At the rev-vdW-DF2 level, Sc-substituted Al₃Ta(110) (Al-terminated, one Al → Sc, site depth 1.1 Å) shows a height of Sc relative to the top atomic plane of the clean surface of -1.15 Å, a deviation of the scandium atom from the regular lattice position of 0.10 Å, a Sc–Al nearest-neighbour distance of 2.81 Å, a Sc–Ta nearest-neighbour distance of 2.82 Å, a partial charge on Sc from Bader analysis of 1.15 e and a Δr_max (host atoms) of 0.11 Å.
According to HSE06 on r2SCAN+rVV10 geometries, a bilayer of WSiGeN4 (N-Si-N-W-N-Ge-N from the bottom) in AbBcBbA BcCaCcB stacking (stacking listed bottom to top, anions in uppercase) (remark: not checked against measurements) has a calculated electronic band gap of 1.80 eV.
According to r2SCAN, vacancy-assisted zinc migration in intermetallic OsAl (Pm-3m, cubic) (substituting for Al, as a complex with a vacant Al site) (remark: in the lowest pair an atom of Os has filled the Al vacancy and left its own site empty) has a QTAIM charge of Zn in the ground-state configuration of 0.39 e, a Zn magnetic moment in the lowest-energy configuration of 0 μ_B, a ground-state relaxation volume of -1.1 Å3, a nearest zinc-osmium separation in the lowest-energy state of 2.59 Å and a nearest zinc-aluminum separation in the lowest-energy state of 2.91 Å.
According to PBEsol, Co (P6₃/mmc, hexagonal) ((0001)[1-100] shear loading, all other σ_ij = 0) has a net magnetisation per cell of 2 atoms at 0% shear deformation of 3.14 μ_B, a net magnetisation per cell of 2 atoms at 1.4% shear deformation of 3.14 μ_B, a net magnetisation per cell of 2 atoms at 3.5% shear deformation of 3.15 μ_B, a net magnetisation per cell of 2 atoms at 7% shear deformation of 3.15 μ_B, a net magnetisation per cell of 2 atoms at 8.8% shear deformation of 3.16 μ_B and a net magnetisation per cell of 2 atoms at 9.4% shear deformation of 3.17 μ_B.
According to r2SCAN, an O atom (bonded to 1 In and 2 Ga; 3.41 Å from the defect) at interstitial H (charge +1; as a hydroxyl; nearest metals In at 2.5 Å, Ga at 2.7 Å, In at 2.7 Å, In at 2.8 Å and Ga at 2.9 Å) in amorphous In-Ga oxide (In:Ga = 1:1) (remark: not checked against measurements; a learned potential made the glass; without the cell's charged background, about 0.2 eV higher per unit of positive charge; with the core hole its sign may differ) has an initial-state contribution to the O 1s binding energy shift from the average over O atoms in the defect-free film of -0.24 eV and an initial-state O 1s core-level binding energy shift relative to the same atom in the defect-free structure of 0.24 eV.
According to r2SCAN + T-matrix, fluorine incorporated on the nitrogen sublattice (FN) in c-BN (net charge +2 e) (remark: not checked against measurements; the defect's scattering is probably a little low; a charged defect's resonance can depend on the cell's size) has a lowest frequency of resonant phonon scattering, identified from phase shifts, sharp or broad of 6.7 THz.
At the HSE06 on r2SCAN geometries level, an O atom (neighbours Zn at 1.90 Å (which has 4 O), In at 2.04 Å (4 O), In at 2.15 Å (5 O); 2.36 Å from the defect) at an O vacancy with one H 4.1 Å away (charge 0; as H on metal; the missing O was bonded to 2 In and 1 Zn; the metals nearest to the vacant site are In at 1.8 Å, In at 1.9 Å, Zn at 2.2 Å, Zn at 2.5 Å and In at 3.5 Å) in amorphous InGaZnO4 of low density (5.24 g/cm³) (remark: a learned potential made the glass; this form is never the stable one in HSE06) shows a spin-up minus spin-down s-electron count in the atomic PAW sphere of 0.005 electrons and an on-site p spin magnetisation within the PAW radius of 0.082 electrons.
At the harmonic transition-state theory on optB88-vdW//rev-vdW-DF2 level, the reaction TaHCp2(NH)* + H* → TaCp2(NH)* + H2* on N-terminated ε-TaN(10-11) (remark: the same calculation in rev-vdW-DF2 missed its lab check on barriers; the barrier may be far too high, as the path may not begin at the reactant's lowest pose; the path's real top is probably higher; probably too high; only an estimate, as no saddle converged; a reactant or product has no intact minimum) shows a log10 of the forward rate coefficient in s⁻¹ per surface site at 200 °C, for unit coverages of the reactants of -3.3, a log10 of the forward rate coefficient in s⁻¹ per surface site at 300 °C, for unit coverages of the reactants of 0.2 and a log10 of the forward rate coefficient in s⁻¹ per surface site at 400 °C, for unit coverages of the reactants of 2.6.
At the TASK on r2SCAN geometries level, InGaZnO₄ (R3m) with [Si_Zn] = 4.9×10²⁰ cm⁻³ (4% of all Zn sites) (Ga and Zn ordered into separate layers, periodic C_1h impurity centers in the neutral charge state, lattice vectors from r2SCAN before doping, SOC off) (remark: not checked against measurements) shows a height of the Fermi level above the conduction band bottom of 1.040 eV.
According to r2SCAN, a near-interface V_O–H complex for HfO₂/SiO₂ on Si(001) in model 2 (0.0 Å below the upper SiO₂/Si(001) interface (interface 1), in the Si) (remark: one site in one model; shallow levels aren't counted) has a stable charge state at the Si VBM of 1 e and a stable defect charge at the n-type limit of the Si gap (E_F = E_CBM) of -1 e.
At the PBEsol ΔSCF on r2SCAN+rVV10 geometries level, a surface O atom (bonded to 3 Hf; 3.9 Å below the adsorbate-free surface's top heavy atom) beside reacted SiMe2Cl2 (split into C2H6ClSi (on O) and Cl (on Hf)) on HfO₂ (amorphous, 6.7 surface OH per nm²) (surface concentration Γ = 0.84 nm⁻²) (remark: its lab check passed, but had no case like this; one small patch, and a learned potential made the glass; other products may be lower) shows an O 1s core-level binding energy (CLBE, from the surface's pre-adsorption vacuum level, aligned to one measured peak) of 534.34 eV and an O 1s CLS relative to the substrate component of -0.17 eV.
According to HSE06 ΔSCF on r2SCAN geometries, a metal with a share of the trapped electrons at an O vacancy holding one H (charge -1; with two electrons trapped on metals) in amorphous phase of In-Ga-Zn-O with 4:2:3 cation stoichiometry (remark: not checked against measurements; a learned potential made the glass; most sites may ionize in a larger cell; most sites are probably less stable than at charge +1) has a Zn 2p XPS BE shift variability between sites where the probed atom is Zn (1 SD, n = 5) of 0.24 eV.
At the HSE06 level, O_i near the m-HfO₂(001)/a-SiO₂ interface (5.4 Å deep in the amorphous SiO₂ measured from interface #2, number of Si bonds 2 for charge 0 e and 2 for charge -2 e) (remark: one site in one model; a metastable level; the defect moves or rebonds away from this site; this method missed its lab check; includes rebonding) shows a mass-weighted structural difference between the equilibrium geometries in charge states 0 and -1 of 22.7 amu^½ Å.
According to r2SCAN, intermetallic ZrAl₃(110) (I4/mmm, tetragonal) (D023 structure, 17.0 Å slab, relaxed in the 1×1 cell, a cut that shares one atomic plane's atoms between the two sides, with Al outermost on both sides, for the Al atom 1.07 Å below the outermost atom) (remark: r2SCAN probably overstates the clean faces' magnetism) has an atomic displacement along the outward surface normal from the bulk-truncated position of 0.11 Å, a lateral displacement relative to the bulk-terminated position of 0.02 Å, a q_Bader of -0.24 e and a minimum Al-Al distance of 2.766 Å.
At the r2SCAN ΔSCF on HSE06 geometries level, an added O atom (bonded to 1 H at 0.97 Å and 1 Si at 1.60 Å with an angle of 120°; 4.8 Å into the amorphous SiO2 from the interface) at a Si dangling bond (backed by three O) with added OH (charge 0; 4.5 Å into the amorphous SiO2 from the interface) in a stack of SiO₂ on Si₀.₇₅Ge₀.₂₅(110) pseudomorphic to Si (remark: atoms' shifts narrowly missed their lab check; one small model of the interface) shows an E_B − ⟨E_B⟩ for O 1s (average taken inside the amorphous SiO₂ without the defect) of -0.38 eV.
According to r2SCAN+rVV10 on r2SCAN geometries, cleavage fracture on (100) planes in nickel silicide Ni₃Si (Pm-3m, cubic) (L12, cleavage-plane spacing 1.73 Å, Ni+Si-terminated on one side and Ni-terminated on the other) (remark: not checked against measurements; r2SCAN probably overstates the clean faces' magnetism) has a Griffith work of fracture after relaxation in a 1×1 in-plane cell (both fracture surfaces together) of 6.01 J/m^2, a sum of the unrelaxed surface energies of the two cleavage faces (γ_1 + γ_2) of 6.21 J/m^2 and an ideal cleavage strength (rigid separation, estimated at the opening where the r2SCAN stress peaks) of 40.7 GPa.